How well do first-principles methods describe CsHf2(PO4)3 (R-3c)?

Density. Calculations give 4.86 g/cm³ with DFT (r2SCAN). Measurements give 4.93 g/cm³ (single crystal, X-ray density, X-ray diffraction) and 4.87 g/cm³ (single crystal, directly measured density).